CH3CHCH3(ads) → CH3CCH3(ads) + H(ads) on Si-terminated C54-phase TiSi2(111) by optB88-vdW//rev-vdW-DF2 (remark: not checked against measurements) → reaction energy (each species adsorbed separately) 0.61 eV
CH2NCHC(CH2)O/Cu(111) adsorption system by rev-vdW-DF2 (remark: this method missed its lab check) → formation energy (against CH4(g), NH3(g), H2O(g) and H2(g)) 5.87 eV
uncovered (0001) face of ruthenium, Mo atom (bonded to 4 N, and to 3 Ru of the surface) of intact adsorbed Mo(NMe2)4, adsorbed at a surface density of 0.99 × 10¹⁴ per cm² by r2SCAN+rVV10 → shortest bond length Mo-N 2.06 Å, longest bond length Mo-N 2.13 Å, shortest bond length Mo-Ru (to the surface) 2.57 Å, longest bond length Mo-Ru (to the surface) 2.63 Å, height above the adsorbate-free surface's top heavy atom 2.2 Å
isolated K⁰–V⁰ atom pair, pair energy minus the sum of the isolated-atom energies, lowest state found by scalar-relativistic Hartree-Fock (remark: not checked against measurements) → interaction energy (1.1 Å apart) 59.06 eV, interaction energy (1.2 Å apart) 41.76 eV, interaction energy (1.3 Å apart) 29.90 eV, interaction energy (1.4 Å apart) 21.34 eV, interaction energy (1.5 Å apart) 15.26 eV, interaction energy (1.6 Å apart) 11.04 eV